Computed values

[r²SCAN+rVV10] In4Nb3O6 [P21/m]: computed E_g = 0.00 eV
[r²SCAN+rVV10] LaCs2Sb4O12F [R-3, No. 148]: calculated density = 5.31 g/cm^3, decomposition energy ΔE_d (compound minus competing phases) = 44 meV atom⁻¹, atomization energy per atom = 4.69 eV/atom
[r2SCAN] GaAl2Sb3 [I-4m2]: magnetic moment per atom = 0.00 μ_B/atom
[G₀W₀@r²SCAN] BeZnS2 [I-42d, No. 122], start: r²SCAN: smallest direct energy gap from single-shot GW with r²SCAN orbitals and eigenvalues = 4.72 eV, energy of the minimum direct gap above E_g in r²SCAN-based G₀W₀ = 0.00 eV
[HSE06] ordered LuScGa0.5Al1.5O6 [P-1, No. 2]: cell volume per atom = 9.8 A^3/atom
[r2SCAN] Ni2CoTa [Cmcm, No. 63], (041) face: workfunction = 4.81 eV
[r2SCAN] PtGaSi [P4/nmm]: cell volume per atom = 16.6 A^3/atom
[r²SCAN+rVV10] ScSBr [Pmmn]: magnetic moment per atom = 0.00 μ_B/atom